Calculated properties

niobium aluminum antimonide Nb6AlSb (space group Pm-3, #200), under uniaxial strain of +1.5% in the [111] direction / PET-MAD-S 1.6 (machine-learned potential) / volume per atom: 18.2 Å³/atom
tantalum niobium tungsten carbide TaNb2WC4 (space group Pmm2, #25) / DFT (PBEsol) / mean density of states in a window of roughly ±0.2 eV centred on EF: 0.634 states/eV per atom
aluminum indium arsenide AlIn3As4 (space group P-43m, #215) / GW (G0W0 from PBE) / theoretical minimum direct band gap: 0.764 eV
CsPbI2Br (space group Pmmm, #47), Pmmm initial structure / WC (remark: doubtful: it includes the strain energy of another functional's geometry) / formation enthalpy: -1.22 eV/atom
germanium monosulfide, two-dimensional (2D) nanosheet, under an in-plane biaxial strain of +0.5% / PET-OMat-S (machine-learned potential) (remark: without LO-TO splitting) / highest-frequency Γ mode without LO–TO splitting: 330 cm-1
Sn4C3Ge (space group P-43m, #215) / DFT (PBE) / Vickers hardness (empirical model): 8.203 GPa / longitudinal acoustic velocity (polycrystalline average): 5.103 km s⁻¹ / vt (polycrystal): 2.951 km s⁻¹ / Debye temperature from elastic constants: 362.9 K
strontium aluminum hafnium oxide SrAl2HfO6 (space group Imm2, #44), at the lattice parameters of SrAl2TiO6 / HSEsol / theoretical bandgap energy: 5.49 eV
SnSi4CGe4 (space group Cm, #8), (001) in-plane biaxial strain of +1.6% / GFN1-xTB (tight binding) / mean density of states in a window of roughly ±0.2 eV centred on EF: 0.081 states/eV per atom
Zn3SSe2 (space group Imm2, #44) / DFT (PBE) / volume per atom: 22.4 Å³/atom
intermetallic In3Ga (space group Cmmm, #65), under 3 GPa / DFT (PBEsol) / distance from indium to the furthest atom in its first coordination sphere: 3.303 Å / relative volume variation: -5.328 %
Pb2Si3 (space group Cm) / PET-MAD-S 1.6 (machine-learned potential) / bulk modulus: 56 GPa
Y3Al2InN6 (space group P31m) / PET-OMat-S (machine-learned potential) / volume per atom: 15.2 Å³/atom
6H-SiC (space group P63mc) / PBE+D3(BJ) / formation enthalpy: -0.32 eV/atom [expt.: formation enthalpy = -65.2 kJ/mol (6H, 298 K)]
rhenium molybdenum oxide ReMoO6 (space group P4mm, #99) / WC / mean density of states in a window of roughly ±0.2 eV centred on EF: 0.158 states/eV per atom
hafnium zirconium silicide HfZr3Si8 (space group Amm2, #38) / PET-OMAD-S (machine-learned potential) / Voigt–Reuss–Hill shear modulus: 93.24 GPa / Young's modulus E in the Hill approximation: 224.9 GPa / isotropic Poisson ratio (VRH): 0.206 / longitudinal acoustic velocity (polycrystalline average): 6.601 km s⁻¹ / vt (polycrystal): 4.016 km s⁻¹ / Debye temperature from elastic constants: 522.0 K
GeSiC2 (space group P63mc, #186) / DFT (PBE) / volume per atom: 11.3 Å³/atom
SrBiSbO6 (space group P312), at 5 GPa / HSEsol / theoretical minimum direct band gap: 3.484 eV
Ga3AlP2As2 (space group P3m1, #156) / DFT (PBEsol) / volume per atom: 21.4 Å³/atom
cadmium gallium tin oxide CdGa2SnO6 (space group P-6m2, #187) / r2SCAN meta-GGA / mean density of states in a window of roughly ±0.2 eV centred on EF: 0.093 states/eV per atom
BST50 (space group P4mm, #99) / DFT (PBE) (remark: without LO-TO splitting) / highest-frequency Γ mode without LO–TO splitting: 767 cm-1
BiAsSe2Te, two-dimensional (2D) nanosheet, under an in-plane biaxial strain of -1% / HSE03 / theoretical minimum direct band gap: 1.514 eV
B4N3P (space group P3m1, #156) / r2SCAN+rVV10 (remark: doubtful: the cell may not be fully relaxed) / volume per atom: 11.4 Å³/atom
lanthanum yttrium aluminum oxide La2YAl3O9 (space group Cmmm, #65), +2.4% (001) biaxial strain, out-of-plane dimension fixed / optB88-vdW / average electron effective mass: 0.54 m₀
yttrium silver oxide Y2AgO4 (space group I4/mmm, #139) / MACE-MPA-0 (machine-learned potential) / bulk modulus: 146 GPa